DFT results

parallel bilayer of BN midway between Ab Bc and Ab Ca stacking, +4% equibiaxial strain, bottom-up stacking notation, uppercase anions by LDA (remark: not checked against measurements) → energy relative to Ab Bc stacking 5.71 meV per unit cell, vertical separation between the closest atomic planes of neighboring layers 3.268 Å